Computed values

- low quartz (silicon dioxide), Si-site Os (Os$_{Si}$), charge +2, spin 1, about C2 symmetry, nucleus: O with 2 Si at 1.58 to 1.63 Å, 4.1 Å from the atom with the most spin, mean of 2 alike: HSE06 hybrid DFT (remark: the ground state is unsure) principal ¹⁷O hyperfine value (smallest in size) -0.31 MHz, principal ¹⁷O hyperfine value (middle in size) -0.48 MHz, principal ¹⁷O hyperfine value (largest in size) -1.74 MHz, core-polarization part of the isotropic ¹⁷O hyperfine coupling 0.23 MHz
- theta-Al2O3 (space group C2/m), Hf on Al's site next to a vacancy of Al, charge +1, spin 3/2, on the Al site with 4 O at a mean 1.77 Å and the Al site with 4 O at a mean 1.77 Å, about Cs symmetry, nucleus: O with 3 Al at 1.76 to 1.89 Å, 2.46 Å from the atom with the most spin, mean of 2 alike: HSE06 hybrid DFT (remark: the ground state is unsure) principal ¹⁷O hyperfine value (smallest in size) -3.17 MHz, principal ¹⁷O hyperfine value (middle in size) -3.32 MHz, principal ¹⁷O hyperfine value (largest in size) -21.5 MHz, core-polarization part of the isotropic ¹⁷O hyperfine coupling 4.95 MHz
- monoclinic hafnia, pair made of O-site S and Hf-site Si (S$_{O}$–Si$_{Hf}$), charge -1, spin 1/2, on the O site with 4 Hf at a mean 2.20 Å, about C1 symmetry, nucleus: O with 1 Si at 1.66 Å and 2 Hf at 2.10 to 2.19 Å, 1.66 Å from the atom with the most spin: HSE06 hybrid DFT (remark: this charge is never the stable one) principal ¹⁷O hyperfine value (smallest in size) -45.3 MHz, principal ¹⁷O hyperfine value (middle in size) -45.8 MHz, principal ¹⁷O hyperfine value (largest in size) -58.9 MHz, core-polarization part of the isotropic ¹⁷O hyperfine coupling 2.46 MHz
- monoclinic ZrO2 (space group P21/c), Pb on Zr's site, charge -1, spin 1/2, about C1 symmetry, nucleus: O with 3 Zr at 2.10 to 2.22 Å and 1 Pb at 2.43 Å, 2.43 Å from the atom with the most spin: HSE06 hybrid DFT (remark: this charge is never the stable one) principal ¹⁷O hyperfine value (smallest in size) -30.2 MHz, principal ¹⁷O hyperfine value (middle in size) -30.3 MHz, principal ¹⁷O hyperfine value (largest in size) -53.5 MHz, core-polarization part of the isotropic ¹⁷O hyperfine coupling 5.91 MHz